With HSE06, we obtain for a Si dangling bond (backed by one Ge, one O and one Si) near the interface of SiO2 on Si0.5Ge0.5(001) strained to Si (0.7 Å into the Si0.5Ge0.5 from interface 2, total charge 0, reaction: Si• + HF → Si-F + H) (remark: one path at one site in one model; the released atom ends up bonded, not free; an end point may not be fully relaxed; the path dips below its start; not checked against measurements) a relative energy of the initial state (zero: separated neutral dangling bond and HF gas molecule) of 0.46 eV.